{"compound": "methylated a-SiO₂ (SiOCH model) with 2.8 Si-CH₃ and 1.4 OH per nm²", "system": "reaction [C2H3O2]* + Ru(C6H6)(chd) → [C2H3O2]Ru(C6H6)* + chd (Ru(C6H6)(chd) = (benzene)(1,3-cyclohexadiene)ruthenium) at a full inhibitor layer of acetic acid (bound by AcOH + OH* → C2H3O2* + H2O; 0.7 per nm²), surface cell area 1.45 nm²", "method": "ωB97M-V//r2SCAN+rVV10", "remark": "not checked against measurements; from a constrained structure, not a true saddle; one patch of a glass that a learned potential made; the products lie above the transition state; the slab may have a lower form", "transition-state energy relative to the separated reactants [eV]": 2.66}
{"compound": "Ru (0001), bare", "system": "reaction HfCp2Cl2 → C10H9Cl2Hf* + H* (by C-H scission; HfCp2Cl2 = dichlorobis(cyclopentadienyl)hafnium) at a full inhibitor layer of acetic acid (bound by AcOH → C2H3O2* + ½ H2; 7.6 per nm²), less one molecule per cell,, surface cell area 1.57 nm²", "method": "rev-vdW-DF2//r2SCAN+rVV10", "remark": "not checked against measurements", "transition-state energy relative to the separated reactants [eV]": 2.26, "E_TS − E_IS, with the adsorbed state as initial state (IS) [eV]": 2.67, "ΔE_TS = E_TS(with inhibitor) − E_TS(without inhibitor), best site on each surface [eV]": 3.87, "energy change of reaction from isolated reactants to adsorbed products [eV]": 2.10}